First-principles data

* V3WB8 (P6/mmm, no. 191): MACE-MPA-0 (machine-learned potential) G_VRH 235.4 GPa, Hill-averaged Young's modulus 568.3 GPa, elastic modulus C11 684.1 GPa, elastic modulus C12 155.1 GPa, elastic modulus C13 186.4 GPa, elastic modulus C33 506.6 GPa
* BaFe2Si2 (I4/mmm, no. 139): PET-OMat-S (machine-learned potential) G_VRH 45.63 GPa, Hill-averaged Young's modulus 111.7 GPa, elastic modulus C11 167.7 GPa, elastic modulus C12 47.17 GPa, elastic modulus C13 38.79 GPa, elastic modulus C33 72.82 GPa
* HfW3N2 (P4mm, no. 99): PET-OMat-S (machine-learned potential) G_VRH 132.3 GPa, Hill-averaged Young's modulus 344.3 GPa, elastic modulus C11 416.8 GPa, elastic modulus C12 239.9 GPa, elastic modulus C13 197.7 GPa, elastic modulus C33 492.1 GPa
* Cd2SnPbPAs3 (P1, no. 1): BEEF-vdW G_VRH 20.00 GPa, Hill-averaged Young's modulus 51.96 GPa, highest zone-center phonon frequency of the computed cell 286.8 cm⁻¹, formation energy referenced to the C2 phases of Cd2Sn2PAs3 and Cd2Pb2PAs3 0.061 meV atom⁻¹, Poisson's ratio (Voigt–Reuss–Hill average) 0.299, v_L (polycrystal) 3.542 km s⁻¹